{"formula": "Si2N2O", "case": "recoiling O atom, sinoite structure, axes c < b < a, bonded to 2 Si, 200-atom cell at 0 K, kicked along [-0.15 1 0.99], 64° from pointing at a bonded neighbour, on a line that passes 0.7 Å from the O atom 3.3 Å ahead", "xc": "r2SCAN molecular dynamics", "remark": "this method missed its lab check in oxides; from the kinematics of one head-on collision with a free atom", "lowest Xe ion impact energy that can deliver the threshold recoil for any residual damage [eV]": 38.7, "electron beam energy threshold for any lasting displacement damage [keV]": 99.7}
{"formula": "S2W", "case": "W PKA, 2H polytype, bonded to 6 S, 150-atom cell at 0 K, at r2SCAN+rVV10's lattice, kicked about 3° off the line of one of its bonds, towards that neighbour, 3° from pointing at a bonded neighbour, 130° from the c axis, on a line that passes 0.1 Å from the S atom 2.4 Å ahead", "xc": "r2SCAN molecular dynamics", "remark": "not checked against measurements; from the kinematics of one head-on collision with a free atom", "lowest Xe ion impact energy that can deliver the threshold recoil for any residual damage [eV]": 26.7, "electron beam energy threshold for any lasting displacement damage [keV]": 1070}
{"formula": "BN", "sg": "F-43m", "case": "B PKA, bonded to 4 N, 184-atom cell at 0 K, kicked along [0.27 -0.77 1], 48° from pointing at a bonded neighbour, on a line that passes 0.6 Å from the B atom 2.5 Å ahead", "xc": "r2SCAN molecular dynamics", "remark": "not checked against measurements; from the kinematics of one head-on collision with a free atom", "lowest Xe ion impact energy that can deliver the threshold recoil for any residual damage [eV]": 398, "electron beam energy threshold for any lasting displacement damage [keV]": 397}